Computed values

isolated neutral S–Xe diatomic system, lowest electronic state found, spin-unrestricted; scalar-relativistic CCSD(T) (remark: unlike r2SCAN's); Nα − Nβ at R = 0.6 Å: 4; Nα − Nβ at R = 2.6 Å: 0.00
bare β-Si3N4(0001), reaction GaMe3 → GaMe2* + Me* (dissociative adsorption), 1.50 nm² cell; r²SCAN+rVV10 (remark: this method missed its lab check on barriers; a lower path may exist; no saddle was found); activation barrier (from the start of the path): 0.00 eV
a 2-atom Pt cluster on bare wurtzite ZnO(10-10), unreacted with the surface; rev-vdW-DF2 (remark: the same calculation in r2SCAN+rVV10 missed its lab check); energy of the heaped or upright form less the flat-lying form: 0.86 eV
sinoite (Si2N2O), Fe at the Si position, charge +1, spin 3/2, about C1 symmetry, nucleus: N with 2 Si at 1.74 to 1.76 Å and 1 Fe at 1.80 Å, 1.8 Å from the atom with the most spin; r²SCAN on HSE06 geometries (remark: the ground state is unsure); spin-up minus spin-down electron count in the atom's Voronoi cell: 0.111 electrons
reaction W(C6H6)2(gas) + 2 SiH4(gas) ⟶ WSi2(solid) + 6 C2H2(gas) + 4 H2(gas); RPBE//rev-vdW-DF2 (remark: this method missed its lab check, putting depositions too far uphill); reaction energy without zero-point or thermal corrections: 9.39 eV; ΔG at 200 °C with each gas at 1 bar: 3.62 eV; ΔG at 300 °C with each gas at 1 bar: 2.54 eV; ΔG at 400 °C with each gas at 1 bar: 1.46 eV
Heusler Pd2ScAl in Fm-3m, r2SCAN structure; HSE06 + Boltzmann transport with a constant mean free path (remark: the same calculation in r2SCAN missed its lab check; the lattice has imaginary phonons at 295 K in one or more functionals); 295 K ordinary Hall coeff. (low field, − for electrons, + for holes): 1.21 ×10⁻¹⁰ m³/C
quartz (SiO2) in P3221, trigonal, complex of an interstitial H atom and Ga at the Si position, charge -1, spin 1/2, about C1 symmetry, nucleus: O with 1 Si at 1.59 Å, 1 H at 1.66 Å and 1 Ga at 1.93 Å, 1.93 Å from the atom with the most spin; r²SCAN on HSE06 geometries (remark: this charge is never the stable one); spin-up minus spin-down electron count in the atom's Voronoi cell: 0.083 electrons
product complex (PC) for the ligand exchange TiBr4(g) + AlH(CH3)2(g) → TiHBr3(g) + Al(CH3)2Br(g), singlet; PBE0-D3(BJ)//ωB97X-D3(BJ) (remark: not checked against measurements); relative enthalpy at 298 K (vs. separated reactants): -80.8 kJ/mol
uncovered Pt(111) substrate, one impact of a neutral 6.8 eV Xe atom, incident at 30° from the normal, on a line that passes 2.00 Å from Pt at the top and 1.15 Å from Pt at the top, slab at 0 K, at the moment of the greatest force on the projectile; r²SCAN (remark: not checked against measurements; one trajectory, not a mean); E_pot − E_pot(slab at rest, projectile at ∞): 3.64 eV
β-Ga2O3, Ni at the Ga position, charge -1, spin 1, on the Ga site with 6 O at a mean 2.00 Å, about Cs symmetry, nucleus: Ga with 6 O at 1.95 to 2.09 Å, 3.06 Å from the atom with the most spin, mean of 2 alike; DD-PBE0 on HSE06 geometries; e²qQ/h for ⁶⁹Ga: 12.5 MHz; spin-up minus spin-down electron count in the atom's Voronoi cell: -0.001 electrons
O-vacancy defect near the interface of an amorphous HfO2 film on amorphous In3GaZn2O8, 6.4 Å into the amorphous In3GaZn2O8 from interface 1; TASK (remark: one site in one model; one charge is only metastable; the glass itself may hold the carrier; a lower structure may be missing; the same calculation in HSE06 missed its lab check); (+2/+1) charge transition level above the a-In3GaZn2O8 VBM: 2.71 eV
otherwise clean Si(001) 2×1 surface with one Sn atom in the nearest equivalent outermost-layer site not bonded to the site, reaction Cl* + H* → HCl(g) (recombinative desorption) at neighbouring atoms of two dimers in one row (Si-Cl and Si-H), 2.36 nm² cell; transition-state theory on RPBE//r²SCAN+rVV10 (remark: r2SCAN+rVV10 missed its lab check on barriers; a state with two lone dangling bonds may have a lower, spin-polarized form; the products lie above the transition state; the saddle may be that of another motion); log10(k/s⁻¹) at 400 °C: -0.5; log10(k/s⁻¹) at 600 °C: 3.0; log10(k/s⁻¹) at 800 °C: 5.2; log10(k/s⁻¹) at 1000 °C: 6.7
dimerized Si(100) slab (2×1 reconstruction, one terminal H per dimer atom), band of the bend of CH bonded to two C and Hf (the 5th highest in wavenumber of 6 such; 2 modes per cell) at the reacting site after the step Si-H* + HfCp(NMe2)3 → Si-Hf(C5H5)(NMe2)2* + HNMe2, 1.2 nm² cell; rev-vdW-DF2 (remark: the product may have lower forms); mean harmonic wavenumber weighted by IR intensity: 876 cm⁻¹
CaF2 in Fm-3m, cubic, interstitial Ru atom; r²SCAN; Q_Bader(Ru), q = +4: 2.02 e; Q_Bader(Ru), q = +3: 1.70 e; Q_Bader(Ru), q = +2: 1.29 e; Q_Bader(Ru), q = +1: 0.81 e; Q_Bader(Ru), q = 0: 0.26 e; Q_Bader(Ru), q = -2: -0.89 e
monoclinic HfO2, interstitial Ti atom, charge +1, spin 1/2, about Ci symmetry, nucleus: Hf with 7 O at 2.03 to 2.25 Å, 4.95 Å from the atom with the most spin, mean of 2 alike; HSE06 (remark: hardly checked against measurements for such a metal; the isotropic part lacks core polarization); ¹⁷⁷Hf A-tensor eigenvalue of smallest magnitude: 3.51 MHz; ¹⁷⁷Hf HFC principal value Aii (second largest in magnitude): 3.72 MHz; principal component of A(¹⁷⁷Hf) with the largest absolute value: 4.62 MHz
surface reaction CH3C(C)CHC(C)CH2_ads → CH3C(C)CHC(C)CH_ads + H_ads on single-crystal Ru(0001); harmonic transition-state theory on RPBE//rev-vdW-DF2; log10 kf(200 °C) in s⁻¹: 5.9; log10 kf(300 °C) in s⁻¹: 7.2; log10 kf(400 °C) in s⁻¹: 8.1; log10 kb (s⁻¹ per site, unit coverages) at 300 °C: 8.6
Ni3B in Pnma, orthorhombic; optB88-vdW//rev-vdW-DF2 (remark: not checked against measurements); harmonic ΔG of formation at 200 °C: -0.250 eV atom⁻¹; harmonic ΔG of formation at 300 °C: -0.252 eV atom⁻¹; harmonic ΔG of formation at 400 °C: -0.254 eV atom⁻¹
excess Ba atom in non-crystalline SiO2, charge 0, mean over cells' lowest sites; r²SCAN+rVV10 on r²SCAN geometries (remark: not checked against measurements; a learned potential made the glass); solution energy with bulk barium as the reference state: -1.16 eV; insertion energy relative to an isolated Ba atom: -3.36 eV
pristine surface of amorphous InGaZnO4, F atom (bonded to Si, and to Ga of the surface) of intact adsorbed SiF4, coverage 0.86 per nm²; r²SCAN ΔSCF on r²SCAN+rVV10 geometries (remark: its lab check passed, but had no case like this; one small patch, and a learned potential made the glass); EB(F 1s) (adsorbate-free surface E_vac = 0, calibrated to one experimental line): 691.55 eV
breakup of the free Cu(N2)⁺ cation into a neutral Cu atom and the fragment ion N2⁺; ωB97M-V//ωB97X-D3(BJ) (remark: not checked against measurements; unsure, as CCSD(T) disagrees); energy of dissociation at 0 K: 9.26 eV
Co-decorated Σ5 (310)[001] symmetric tilt GB in face-centred cubic Cu, substituting for Cu, 2.47 solute atoms per nm²; PBEsol; Co impurity moment: 1.64 μ_B
the gas-phase dissociation α-terpinene → C10H15 (SMILES C[C](C)C1=CC=C(C)CC1) + H, parent molecule: 1-isopropyl-4-methyl-1,3-cyclohexadiene; r²SCAN-D4//ωB97X-D3(BJ) (remark: not checked against measurements); bond dissociation energy at 0 K: 2.93 eV
rutile TiO2 with 1 Al_Ti and 1 H_i per 8-f.u. cell, lowest arrangement found, (110) film clamped to the lattice of MoO2, space group P1, the ideal rutile cell's axes a ≤ b, single domain at 0 K and fixed strain; r²SCAN+rVV10 with PBEsol's Born charges and ε∞ (remark: this method missed its lab check; r2SCAN+rVV10 missed a lab check of how strain shifts anatase's soft mode; undoped rutile TiO2 comes out much too soft); induced OOP polarization at 1 MV/cm (dielectrically softer sense): 4.66 μC cm⁻²; energy-storage density W at 1 MV/cm normal to the film in the softer sense: 2.39 J/cm³
Zn-doped wurtzite Al0.75Sc0.25N with 18.8% cation substitution and compensating N vacancies on 6.25% of N sites, stress-free, one quasi-random Al27Sc12Zn9N45 cell; LDA (remark: the same calculation in r2SCAN+rVV10 missed its lab check); εxx^∞ (x ⊥ c): 5.48; out-of-plane optical dielectric constant (parallel to c): 5.89
(10-10) 180° domain wall in wurtzite Al0.750Yb0.250N, the zigzag inversion boundary IDB*, one random arrangement of 216 sites; r²SCAN+rVV10; single-domain lattice parameter a: 3.273 Å; c-axis length of the single-domain crystal: 5.070 Å
bare (110) face of tungsten, bis(tert-butylimido)bis(dimethylamido)molybdenum adsorbed on a full inhibitor layer of (dimethylamino)trimethylsilane (bound by SiMe3(NMe2) → SiC5H14N* + ½ H2; 2.0 per nm²), less one molecule per cell,, 1.48 nm² cell; r²SCAN+rVV10 (remark: the inhibitors move aside, over an unknown barrier); shortest adsorbate–surface N–W distance (N of the adsorbate, W of the surface): 2.03 Å; shortest adsorbate–surface Mo–W distance (Mo of the adsorbate, W of the surface): 2.74 Å; height of the precursor Mo atom above the topmost heavy atom of the undisturbed layer: -2.5 Å; Bader charge of the adsorbate: -1.14 e
excess Ru atom in non-crystalline WSi2, relaxed from the largest voids, mean over sites; RPBE on r²SCAN geometries (remark: the same calculation in r2SCAN missed its lab check; a learned potential made the glass; single hops understate the barrier to diffusion); lowest single-hop migration barrier: 1.12 eV; solution energy at the transition state of the lowest-barrier hop (bulk Ru reference): -0.14 eV
m-phase ZrO2 (P21/c) with a germanium content of 9.38% of all cations, stress-free, one quasi-random Zr29Ge3O64 cell; HSE06 (remark: not checked against measurements); average high-frequency dielectric constant ε∞: 4.46
GeO2 (amorphous), reaction Ge-O + H2 → Ge-H + H-O of one molecule with one Ge-O bond, at one 1.74 Å bond picked as typical, with the attacked Ge bonded to 4 O, and the leaving O to 2 Ge at an angle of 126° to the bond; r²SCAN on r²SCAN+rVV10 geometries (remark: not checked against measurements; a learned potential made the glass); encounter complex energy relative to the infinitely separated molecule and glass: 0.00 eV
isolated neutral P–In diatomic system, lowest electronic state found, head-on collision, by centre-of-mass energy; scalar-relativistic LDA (remark: not checked against measurements); minimum internuclear distance at a collision energy of 1 eV: 1.786 Å; minimum internuclear distance at a collision energy of 3 eV: 1.695 Å; minimum internuclear distance at a collision energy of 10 eV: 1.519 Å; minimum internuclear distance at a collision energy of 30 eV: 1.291 Å; minimum internuclear distance at a collision energy of 100 eV: 1.018 Å; minimum internuclear distance at a collision energy of 300 eV: 0.792 Å
amorphous In-Ga-Zn-O (In:Ga:Zn = 1:1:4), Zn atom (bonded to 4 O and 1 H; to 4 O without the defect; 1.89 Å from the defect) at an O vacancy holding two H (charge +2; as one H on metal and a hydroxyl; the missing O was bonded to 2 Ga and 1 Zn; nearest metals Ga at 1.8 Å, Zn at 1.9 Å, Ga at 2.0 Å, Ga at 3.2 Å and Ga at 3.4 Å); r²SCAN (remark: such values missed their lab check; a learned potential made the glass); ⁶⁷Zn quadrupolar coupling constant C_Q: -16.9 MHz; electric field gradient asymmetry parameter: 0.16
the reaction Ir(CH2CHCH2)2* → Ir(CH2CHCH2)* + CH2CHCH2* on Ir(211); r²SCAN+rVV10//rev-vdW-DF2 (remark: the same calculation in rev-vdW-DF2 missed its lab check); forward activation barrier from the adsorbed reactant: 0.17 eV